How well do first-principles methods describe YNiIn (P-62m)?

Lattice constant a. Calculations give 7.434 Å with r²SCAN. Measurements give 7.486 Å (Fe2P type).

Lattice constant c. Calculations give 3.767 Å with r²SCAN. In the lab it is 3.784 Å (Fe2P type).